Computed values

At the r²SCAN+U level, LiCr2O4 in Fd-3m shows a computed whole band gap of the insulating spin of 3.80 eV.
At the r2SCAN level, La3RuPt in P21/c shows a states at the Fermi level of 0.83 per eV per atom.
According to r²SCAN+rVV10, Ba2MgAg3Bi4 in P-4m2 has a unscreened plasma energy of free electrons of 3.85 eV, a least unscreened plasma energy over polarisations of 0.46 eV, a lowest plasmon of 10.84 eV, a sunlight absorbed by an opaque piece of 52 %, a daylight through a 10 nm film of 26 % and a width of hyperbolic range of 0.75 eV.
At the r2SCAN level, Sc2HfZnN in P4/mmm shows a mean Bader basin volume (Sc) of 11.6 Å³, a mean Bader basin volume (Hf) of 17.9 Å³, a mean Bader basin volume (Zn) of 29.1 Å³ and a mean Bader basin volume (N) of 13.2 Å³.
According to r²SCAN+rVV10, Ag2CdSnBr6 in R3 has an electron density of states mass of 2.5 m_e, an effective density of conduction states at 300 K of 1e+20 per cm³, a distance to the next conduction band of 0.85 eV, a hole mass of 1.1 m_e, a hole density of states mass of 2.7 m_e and an effective density of valence states at 300 K of 1.1e+20 per cm³.
According to r2SCAN, Sc2SiP in Cmcm has an interband ε2 (3 eV) of 14 and an interband ε2 (5 eV) of 9.0.
At the r²SCAN + SOC level, KThBr5 in Cmcm shows a valence spin splitting of 0.00 meV, a valence spin splitting coefficient α of 0.00 eV Å, a conduction spin splitting of 0.00 meV and a conduction spin splitting coefficient α of 0.00 eV Å.
According to r2SCAN, Ca5Sn2 in Ibam has a states at the Fermi level per eV per atom of its element (Ca 3d) of 0.049, a states at the Fermi level per eV per atom of its element (Sn 5s) of 0.001 and a states at the Fermi level per eV per atom of its element (Sn 5p) of 0.023.
At the r2SCAN level, MnPt3 in P63/mmc shows a resistivity times mean free path along worst axis of 9.32 ×10⁻¹⁶ Ω m² and a spin polarisation of current of 23 %.
At the r²SCAN+rVV10 level, C26H48N2O4 in P-1 shows a nearest neighbours (H–O) of 1.02 Å, a nearest neighbours (C–H) of 1.08 Å, a nearest neighbours (C–O) of 1.22 Å and a nearest neighbours (C–N) of 1.33 Å.
At the r²SCAN+rVV10 level, Sr3Ca2Sb3 in P63/mcm shows a states at the Fermi level per eV per atom of its element (Sr 4d) of 0.031, a states at the Fermi level per eV per atom of its element (Ca 3d) of 0.003, a states at the Fermi level per eV per atom of its element (Sb 5s) of 0.001 and a states at the Fermi level per eV per atom of its element (Sb 5p) of 0.003.
At the r2SCAN level, La2CoNi3Si4 in P-4m2 shows a magnetisation of 0.12 T and a spin polarisation at Fermi level of 1 %.
At the r2SCAN level, Cd2ScPaO6 in R3 shows an electron effective mass of 0.54 electron masses.
At the r2SCAN level, C14 Laves phase Na2Ba in P63/mmc shows a nearest neighbours (Na–Na) of 3.66 Å and a nearest neighbours (Na–Ba) of 4.27 Å.
At the r2SCAN level, K6ZnO4 in P63mc shows a volume of 18.3 Å³ per atom.
According to r2SCAN, TmPtSn in P-62m has a resistivity times mean free path along worst axis of 48.3 ×10⁻¹⁶ Ω m².
At the r2SCAN level, Ti2Mo in Pnma shows a permittivity at 633 nm (ε1) of 0.64 and a permittivity at 633 nm (ε2) of 30.
According to r²SCAN+rVV10, LaHoH2I4 in P-6m2 has an electron mass (in the ab plane) of 1.8 m_e and an electron mass (along c) of 4.4 m_e.
According to r2SCAN, GdCu2InO4 in P-3m1 has an energy above hull of 58 meV/atom, a cohesive energy of 5.08 eV/atom and a density of 6.46 g/cm³.
According to r2SCAN, Fe3Pt5 in Ibam has a magnetisation of 1.19 T and a spin polarisation at Fermi level of -46 %.
At the HSE06 level, Ca2V(PO4)(P2O7) in P21/c shows a sizes of the largest moments within atomic spheres (V) of 1.55 μB.
At the r2SCAN level, CaPt2O6 in P-31m shows a computed whole band gap of the insulating spin of 2.37 eV.
At the r2SCAN level, Au2Bi in I4/mmm shows a formation energy of 0.11 eV per atom.
At the r2SCAN level, La4CuGa3 in P4/mmm shows an absorption of a small sphere in water (400 to 700 nm) of 18 μm²/μm³ and an absorption of a small sphere in water (700 to 1350 nm) of 4.2 μm²/μm³.